Q: What does HSE06-D3//r²SCAN+rVV10 give for atomic N adsorbed on bare 4H-SiC(11-20) (adsorbate loading of 0.93 per nm²) (remark: the same calculation in r2SCAN+rVV10 missed its lab check; a bond of the surface opens)?
A: The adsorption energy, defined as E(adsorbate/surface) − E(surface) − E(free adsorbate) is -4.47 eV and the E_ads (vs. ½ N2) is 0.44 eV.

Task: estimate the r²SCAN+rVV10//rev-vdW-DF2 result for Al(EtCp)(CH3)2 adsorbed on Al-terminated Ni2Al3(10-11) (remark: the same calculation in rev-vdW-DF2 missed its lab check; an adsorbate's ring lies on the surface, and has nearly left its metal).
Answer: energy of adsorption (negative = exothermic) -2.11 eV and reaction energy of formation from solid aluminum, gaseous CH4 and gaseous H2 7.09 eV

Task: estimate the HSE06-D3//r²SCAN+rVV10 result for dicobalt hexacarbonyl tert-butylacetylene adsorbed on hydroxylated hexagonal La2O3(0001), with 10.0 OH per nm² (intact molecule, surface coverage 0.83 nm^-2) (remark: not checked against measurements; one of several forms of this termination; the surface is metastable, as it has a lower form; a bond of the surface opens).
Answer: adsorption energy, defined as E(adsorbate/surface) − E(surface) − E(free adsorbate) -2.09 eV

Q: What does r²SCAN+rVV10 give for adsorption of C2H6 on fluorinated anatase TiO2(101) bearing 5.2 terminal and 5.2 bridging F per nm² (intact molecule, surface coverage 0.86 nm^-2) (remark: not checked against measurements)?
A: The adsorption energy, defined as E(adsorbate/surface) − E(surface) − E(free adsorbate) is -0.22 eV.

Task: estimate the r²SCAN+rVV10//rev-vdW-DF2 result for Ir(100) with adsorbed IrO3 (remark: the same calculation in rev-vdW-DF2 missed its lab check; some starts fell apart, so it may be short-lived).
Answer: energy of adsorption (negative = exothermic) -4.40 eV and reaction energy of formation from solid iridium, gaseous H2O and gaseous H2 2.82 eV

Task: estimate the RPBE-D3//r²SCAN+rVV10 result for OH adsorbed on chlorinated α-Al2O3(0001), with 5.1 terminal Cl and 5.1 bridging OH per nm² (intact molecule, surface coverage 0.73 nm^-2) (remark: not checked against measurements).
Answer: adsorption energy, defined as E(adsorbate/surface) − E(surface) − E(free adsorbate) -1.23 eV

Q: What does optB88-vdW//rev-vdW-DF2 give for SiH2I2 adsorbed on Si-terminated NbSi2(10-12) precovered with 9.1 Cl per nm² (1.53 nm² cell) (remark: the same calculation in rev-vdW-DF2 missed its lab check on clean surfaces; the surface itself rearranges; the layer rearranges into a lower form than its reference; it may split as it lands; the layer has a lower arrangement that the search missed; the search may have missed a lower arrangement of the layer; may include a further rebuilding of the surface)?
A: The energy of adsorption (negative = exothermic) is -0.52 eV.

Q: What does RPBE//rev-vdW-DF2 give for Ru(CH2CHCHCH2)(PhEt) adsorbed on Ru(10-15) precovered with 5.9 NH per nm² (1.69 nm² cell, PhEt: ethylbenzene) (remark: the same calculation in rev-vdW-DF2 missed its lab check on clean surfaces; the layer rearranges into a higher form than its reference, and a lower one may exist; the search may have missed a lower arrangement of the layer)?
A: The energy of adsorption (negative = exothermic) is 0.21 eV and the coverage-induced change in adsorption energy from the clean surface (positive if weaker) is 1.97 eV.

Task: estimate the optB88-vdW//rev-vdW-DF2 result for Ni(dmap)2 adsorbed on Al/Ni-terminated NiAl(110) precovered with 2.4 CH3 per nm² (1.64 nm² cell, dmap: 1-dimethylamino-2-propoxide) (remark: the same calculation in rev-vdW-DF2 missed its lab check on clean surfaces).
Answer: energy of adsorption (negative = exothermic) -2.15 eV and coverage-induced change in adsorption energy from the clean surface (positive if weaker) 0.19 eV

Q: What does optB88-vdW//rev-vdW-DF2 give for N2H4(ads) on PF3-precovered Mo(110) with a PF3 areal density of 3.6 × 10^14 cm⁻² (in-plane cell area 1.12 nm²) (remark: the same calculation in rev-vdW-DF2 missed its lab check on clean surfaces)?
A: The energy of adsorption (negative = exothermic) is -2.36 eV and the coverage-induced change in adsorption energy from the clean surface (positive if weaker) is -0.65 eV.

Task: estimate the r²SCAN+rVV10//rev-vdW-DF2 result for Ti(C6H6)2 adsorbed on Si-terminated C54-TiSi2(111) precovered with 13.2 H per nm² (1.82 nm² cell) (remark: the same calculation in rev-vdW-DF2 missed its lab check on clean surfaces; the surface itself rearranges; the layer rearranges into a lower form than its reference; the layer has a lower arrangement that the search missed; the search may have missed a lower arrangement of the layer; may include a further rebuilding of the surface).
Answer: energy of adsorption (negative = exothermic) -0.79 eV

Task: estimate the r²SCAN+rVV10//rev-vdW-DF2 result for Cu(hfac)(cod) adsorbed on Al-terminated θ-CuAl2(001) precovered with 1.6 hfac per nm² (1.83 nm² cell, cod: 1,5-cyclooctadiene, hfac: hexafluoroacetylacetonate) (remark: the same calculation in rev-vdW-DF2 missed its lab check on clean surfaces; the surface itself rearranges; the layer rearranges into a higher form than its reference, and a lower one may exist; an adsorbed state may be short-lived; it may split as it lands).
Answer: energy of adsorption (negative = exothermic) -2.91 eV

Q: What does optB88-vdW//rev-vdW-DF2 give for adsorbed AlH3 on the Al-terminated ZrAl3(110) slab in the D0₂₃ structure (remark: the same calculation in rev-vdW-DF2 missed its lab check)?
A: The energy of adsorption (negative = exothermic) is -2.12 eV and the reaction energy for formation from Al(s) and H2(g) is -0.91 eV.

Task: estimate the rev-vdW-DF2//r²SCAN+rVV10 result for BCl3 adsorbed on bare tetragonal SrTiO3(001) with SrO termination (intact molecule, surface coverage 0.83 nm^-2) (remark: not checked against measurements; the real surface's reconstruction is left out).
Answer: adsorption energy, defined as E(adsorbate/surface) − E(surface) − E(free adsorbate) -3.86 eV

Task: estimate the optB88-vdW//rev-vdW-DF2 result for TiI4 adsorbed on Al-terminated Al3Ti(110) precovered with 17.9 Ti per nm² (1.4 nm² cell) (remark: the same calculation in rev-vdW-DF2 missed its lab check on clean surfaces; the program warned about an electronic state; it may split as it lands).
Answer: energy of adsorption (negative = exothermic) -7.04 eV and coverage-induced change in adsorption energy from the clean surface (positive if weaker) -4.62 eV

Q: What does r²SCAN+rVV10//rev-vdW-DF2 give for CO2(ads) on CO-precovered Rh(211) with a CO areal density of 5.6 × 10^14 cm⁻² (in-plane cell area 1.07 nm²) (remark: the same calculation in rev-vdW-DF2 missed its lab check on clean surfaces; the slab's lower magnetic state isn't used)?
A: The energy of adsorption (negative = exothermic) is -0.42 eV.

Q: What does r²SCAN+rVV10 give for adsorbed N2O on a hydroxylated rutile SnO2(110) slab with 4.7 terminal OH and 4.7 bridging OH per square nanometre (intact molecule, surface coverage 0.78 nm^-2) (remark: not checked against measurements; depends on the slab's thickness)?
A: The adsorption energy, defined as E(adsorbate/surface) − E(surface) − E(free adsorbate) is -0.29 eV.

Task: estimate the RPBE-D3//r²SCAN+rVV10 result for EtSH adsorbed on GaN(10-10), with one NH2 on each top Ga and one H on each top N (intact molecule, surface coverage 1.01 nm^-2) (remark: not checked against measurements).
Answer: adsorption energy, defined as E(adsorbate/surface) − E(surface) − E(free adsorbate) -0.51 eV

Q: What does RPBE-D3//r²SCAN+rVV10 give for HBr adsorbed on α-cristobalite SiO2(101) with 4.9 Si-H per nm² (coverage 0.61 per nm², intact) (remark: not checked against measurements)?
A: The adsorption energy, defined as E(adsorbate/surface) − E(surface) − E(free adsorbate) is -0.25 eV.

Q: What does optB88-vdW//rev-vdW-DF2 give for Ni(iPr-amd)2 adsorbed on Ni/Si-terminated NiSi(111) precovered with 3.9 Cl per nm² (1.54 nm² cell, iPr-amd: N,N'-diisopropylacetamidinate) (remark: the same calculation in rev-vdW-DF2 missed its lab check on clean surfaces; the surface itself rearranges; the layer rearranges into a higher form than its reference, and a lower one may exist; an adsorbed state may be short-lived; the search may have missed a lower arrangement of the layer)?
A: The energy of adsorption (negative = exothermic) is -2.63 eV.

Task: estimate the r²SCAN+rVV10 result for acetylacetone (enol) adsorbed on fluorinated MgO(111), with 13.1 bridging F per nm² (coverage 1.09 per nm², intact) (remark: not checked against measurements).
Answer: adsorption energy, defined as E(adsorbate/surface) − E(surface) − E(free adsorbate) -0.49 eV

Q: What does optB88-vdW//rev-vdW-DF2 give for surface-bound Al(CH3CH(CH2)CH3)Cl2 on RuAl (110), Al/Ru-terminated (remark: the same calculation in rev-vdW-DF2 missed its lab check)?
A: The energy of adsorption (negative = exothermic) is -2.58 eV and the reaction energy to form it from solid aluminum and gaseous CH4, HCl and H2 is -2.45 eV.

Task: estimate the rev-vdW-DF2//r²SCAN+rVV10 result for AlEt3 adsorbed on hydroxylated monoclinic HfO2(001), with 7.6 bridging OH per nm² (coverage 0.95 per nm², intact) (remark: not checked against measurements; counts from the monomer, though the vapour can be largely dimers).
Answer: adsorption energy, defined as E(adsorbate/surface) − E(surface) − E(free adsorbate) -1.62 eV

Q: What does r²SCAN+rVV10 in VASP give for SiH2(NHtBu)2 adsorbed on a free monolayer of WSe2 (coverage 0.66 per nm², intact) (remark: not checked against measurements)?
A: The adsorption energy, defined as E(adsorbate/surface) − E(surface) − E(free adsorbate) is -0.65 eV.